Computed values

crystal & case & method & remark & shortest Co–C bond [Å] & max. Co-C bond distance [Å] & bonded Co–Co distance [Å] & d(Co–N_surf) [Å] & d(Co–Si_surf) [Å] & perpendicular height above the outermost heavy atom of the adsorbate-free substrate [Å] \\
\hline
bare (0001) face of beta-Si3N4 & Co atom (bonded to 4 C and Co, and to N and Si of the surface) of intact adsorbed dicobalt hexacarbonyl tert-butylacetylene, coverage 0.67 per nm² & r²SCAN+rVV10 & the surface is metastable, as it has a lower form; partly dissociated, with a bond stretched by over 18%; at best metastable, as a reacted form is lower; a bond of the surface opens & 1.71 & 2.31 & 2.60 & 2.14 & 2.22 & 1.2 \\